Simulation summary

Crystal; Space group; Method; Result
SbTeI; R3m; HSE06+D3; "electronic permittivity 12.61; lowest optical vibration at Γ 72 cm⁻¹; highest vibration at Γ, with the longitudinal shift 198 cm⁻¹"
indium telluride chloride (InTeCl); C2/m, No. 12; r2SCAN; electronic permittivity 5.57
Ba5Zr5Ge2S19; P21/m, No. 11; r2SCAN; electronic permittivity 7.82
CaHg2B6O12; P-1, No. 2; HSE06; "electronic permittivity 2.73; lowest optical vibration at Γ 44 cm⁻¹; highest vibration at Γ, with the longitudinal shift 1607 cm⁻¹"
beta-mercury diiodate; -; r2SCAN; electronic permittivity 4.40
KTlSe; P4/nmm, No. 129; r2SCAN; "electronic permittivity 5.85; lowest optical vibration at Γ 14 cm⁻¹; highest vibration at Γ, with the longitudinal shift 197 cm⁻¹; mean frequency of the polar vibrations 29 cm⁻¹"
CaIn2P2; P63/mmc, No. 194; r2SCAN; electronic permittivity 10.11
barium chlorite (Ba(ClO2)2); Imm2, No. 44; r2SCAN; "electronic permittivity 2.75; lowest optical vibration at Γ -132 cm⁻¹; highest vibration at Γ, with the longitudinal shift 915 cm⁻¹"